compound; symmetry; system; functional; computed Eg [eV]
Al7N5P2; I-4m2; -; r²SCAN; 0.00
MnS2Te; R-3m, no. 166; -1% biaxial strain in the (0001) plane; GGA-PBEsol; 0.00
Ba2Bi4CaCu4Sr; C2/m, no. 12; -; GGA-PBEsol; 0.00
AgPd2Zn; Fm-3m; -; SCAN; 0.00
intermetallic TaV3Ni4; Pmm2, no. 25; on the lattice of TaV3Pd4; r²SCAN; 0.00
CGe3Si2; P3m1, no. 156; -; HSE; 0.00
strontium zirconium titanium oxide (Sr2ZrTiO6); P4/mmm, no. 123; -; GW (G0W0 from r²SCAN); 3.61
magnesium mercury sulfide (Mg2Hg3S5); I-4m2, no. 119; -; MS1; 1.01
Hf3O2P4Zr; Amm2, no. 38; -; vdW-DF3-opt1; 0.00
manganese zinc germanide (Mn3ZnGe2); P6/mmm, no. 191; on the lattice of Mn3SnGe2; HSE03; 0.00
L12 Fe3Ge; -; +2% uniaxial strain along [001], other dimensions held; DFT-LDA; 0.00
AgAuIn4; Pmma; -; HISS; 0.00